DFT results

Ba₄Cr₂TaS₉ (P321, #150) / DFT-r2SCAN / centroid of the occupied S 3p PDOS (E_VBM = 0): -3.69 eV
Ba₂MnHfTe₅ (Cmc2₁, #36) / r2SCAN+rVV10 / centroid of the occupied Te 5s PDOS (E_VBM = 0): -10.48 eV / Te 5p orbital occupancy per atom: 4.9 / centroid of the occupied Te 5p PDOS (E_VBM = 0): -2.06 eV
Pu3SeI7 (P3m1) / r2SCAN+rVV10 / centroid of the occupied I 5p PDOS (E_VBM = 0): -2.21 eV
Cs2LiEuCl6 (Fm-3m) / r2SCAN+rVV10 / centroid of the occupied Cl 3p PDOS (E_VBM = 0): -1.21 eV
AgPaVS₄ (Imma, #74) / DFT-r2SCAN / centroid of the occupied V 3d PDOS (E_VBM = 0): -1.34 eV / S 3p orbital occupancy per atom: 4.5 / centroid of the occupied S 3p PDOS (E_VBM = 0): -3.51 eV
HgSiTe3 (C2/m) / r2SCAN+rVV10 / centroid of the occupied Te 5p PDOS (E_VBM = 0): -2.61 eV
RbTl₂HgBr₅ (I4/mcm, #140) / r2SCAN+rVV10 / centroid of the occupied Hg 5d PDOS (E_VBM = 0): -6.33 eV / Br 4p orbital occupancy per atom: 5.5 / centroid of the occupied Br 4p PDOS (E_VBM = 0): -1.76 eV
K₅InI₆ (C2/m, #12) / r2SCAN+rVV10 / centroid of the occupied I 5p PDOS (E_VBM = 0): -1.63 eV
TlCdBr₃ (Pnma, #62) / r2SCAN+rVV10 / centroid of the occupied Br 4p PDOS (E_VBM = 0): -1.92 eV
KTl₃Sb₂Se₆ (C2/m, #12) / r2SCAN+rVV10 / centroid of the occupied Sb 5s PDOS (E_VBM = 0): -8.66 eV / Sb 5p orbital occupancy per atom: 2.5 / Se 4p orbital occupancy per atom: 4.5 / centroid of the occupied Se 4p PDOS (E_VBM = 0): -2.66 eV
bismuth thiochloride (Pnma, #62) / r2SCAN+rVV10 / centroid of the occupied Cl 3p PDOS (E_VBM = 0): -2.19 eV
Tl2AgBr2Cl2 (Pmm2) / r2SCAN+rVV10 / centroid of the occupied Br 4p PDOS (E_VBM = 0): -2.08 eV / Cl 3p orbital occupancy per atom: 5.4 / centroid of the occupied Cl 3p PDOS (E_VBM = 0): -2.55 eV
AgPuSnCl₆ (P-31c, #163) / r2SCAN+U / centroid of the occupied Sn 5s PDOS (E_VBM = 0): -4.97 eV / Sn 5p orbital occupancy per atom: 1.2 / Cl 3p orbital occupancy per atom: 5.4 / centroid of the occupied Cl 3p PDOS (E_VBM = 0): -2.98 eV
KGdZnSe₃ (Cmcm, #63) / r2SCAN+rVV10 / centroid of the occupied Zn 3d PDOS (E_VBM = 0): -6.42 eV / Se 4p orbital occupancy per atom: 4.9 / centroid of the occupied Se 4p PDOS (E_VBM = 0): -1.74 eV
Rb₂TlMoCl₆ (P2₁/m, #11) / r2SCAN+U+rVV10 / centroid of the occupied Mo 4d PDOS (E_VBM = 0): -2.40 eV / Cl 3p orbital occupancy per atom: 5.5 / centroid of the occupied Cl 3p PDOS (E_VBM = 0): -2.04 eV
CuInI4 (I-4) / r2SCAN+rVV10 / centroid of the occupied I 5p PDOS (E_VBM = 0): -2.51 eV
ThSe2Cl2 (C2/m) / r2SCAN+rVV10 / centroid of the occupied Cl 3p PDOS (E_VBM = 0): -3.69 eV
CsNa₂SbCl₆ (R3, #146) / r2SCAN+rVV10 / centroid of the occupied Cl 3p PDOS (E_VBM = 0): -1.86 eV
RbInGeTe3 (Cmcm) / r2SCAN+rVV10 / centroid of the occupied Ge 4s PDOS (E_VBM = 0): -6.76 eV / Ge 4p orbital occupancy per atom: 2.0 / Te 5s orbital occupancy per atom: 1.8 / centroid of the occupied Te 5s PDOS (E_VBM = 0): -10.76 eV / Te 5p orbital occupancy per atom: 4.5 / centroid of the occupied Te 5p PDOS (E_VBM = 0): -2.18 eV
RbLiTlI3 (P21/m) / r2SCAN+rVV10 / centroid of the occupied I 5p PDOS (E_VBM = 0): -1.54 eV
Cs2CeBi2S6 (C2/m) / r2SCAN+rVV10 / centroid of the occupied Bi 6s PDOS (E_VBM = 0): -9.55 eV / Bi 6p orbital occupancy per atom: 2.1 / S 3p orbital occupancy per atom: 4.7 / centroid of the occupied S 3p PDOS (E_VBM = 0): -1.70 eV
La3Te4Br (Pnma) / r2SCAN+rVV10 / centroid of the occupied Te 5p PDOS (E_VBM = 0): -2.06 eV / Br 4p orbital occupancy per atom: 5.2 / centroid of the occupied Br 4p PDOS (E_VBM = 0): -4.48 eV
HgSbI₃ (R-3, #148) / r2SCAN+rVV10 / centroid of the occupied I 5p PDOS (E_VBM = 0): -2.49 eV
Tl₂ScPuS₄ (P2/m, #10) / r2SCAN+rVV10 / centroid of the occupied Pu 5f PDOS (E_VBM = 0): -0.64 eV / S 3p orbital occupancy per atom: 4.6 / centroid of the occupied S 3p PDOS (E_VBM = 0): -3.09 eV